Calculated properties

PET-MAD-S 1.6 (machine-learned potential) gives PbInTlBr$_{2}$I$_{2}$ (Cm) a bulk modulus B of 15 GPa.

GGA-PBEsol gives Nb5MoSn2 (P-4m2) a bulk modulus B of 187 GPa.

GGA-PBEsol gives AuIr$_{5}$Cr$_{2}$ (I4/mmm) a bulk modulus B of 309 GPa.

GGA-PBEsol gives SnMg$_{3}$CaN$_{4}$ (Cm) a bulk modulus B of 104 GPa.

GGA-PBEsol gives AgRh$_{2}$Ru (P3m1) a bulk modulus B of 235 GPa.

SevenNet-0 (machine-learned potential) predicts that Mg2Pt3As (R-3m) has a bulk modulus B of 135 GPa.

GGA-PBEsol predicts that FeRh$_{4}$ (I4/m) (remark: not the ground state) has a bulk modulus B of 257 GPa.

GGA-PBEsol predicts that PdRbO$_{6}$Br (P312) has a bulk modulus B of 58 GPa.

PET-OMat-S (machine-learned potential) predicts that IrRh7 (Fm-3m) has a bulk modulus B of 255 GPa.

GAM predicts that Be$_{4}$KAs$_{3}$ (P4/mmm) has a bulk modulus B of 44 GPa.

HSE predicts that Mg4PdAl (I422) has a bulk modulus B of 60 GPa.

HSE gives AlPtTi$_{6}$ (Pm$\bar{3}$) a bulk modulus B of 147 GPa.

Experiment gives AlN (wurtzite, P63mc) a bulk modulus of 202 GPa. r²SCAN predicts that AlN (R3m) has a bulk modulus B of 212 GPa.

MACE-MPA-0 (machine-learned potential) gives Zn$_{6}$PdCa (P4/mmm) a bulk modulus B of 52 GPa.

PET-OMat-S (machine-learned potential) gives BaSrAlGe (Amm2) a bulk modulus B of 26 GPa.

Experiment gives Pb (Fm-3m) a bulk modulus of 43 GPa (300 K). GGA-PBEsol gives fcc Pb a bulk modulus B of 47 GPa.

GGA-PBEsol gives AlGaInN$_{3}$ (P3m1) a bulk modulus B of 168 GPa.

SevenNet-0 (machine-learned potential) gives AuGe$_{2}$SiP$_{4}$ (Fmm2) (remark: doubtful: the cell is unstable against strain in DFT) a bulk modulus B of 58 GPa.

GGA-PBEsol predicts that chalcopyrite MgSiAs$_{2}$ has a bulk modulus B of 63 GPa.

GGA-PBEsol gives Au$_{2}$La$_{2}$S$_{5}$O (P1) a bulk modulus B of 63 GPa.

GGA-PBEsol gives MgLiKO$_{2}$ (C2/m) a bulk modulus B of 59 GPa.

GGA-PBEsol predicts that Hf2GaC (P63/mmc) has a bulk modulus B of 149 GPa.

GGA-PBEsol gives Pb$_{2}$SrRb$_{2}$Se$_{4}$ (C2/m) a bulk modulus B of 19 GPa.

PET-MAD-S 1.6 (machine-learned potential) gives Ti$_{2}$NbHfC$_{4}$ (Cmmm) a bulk modulus B of 249 GPa.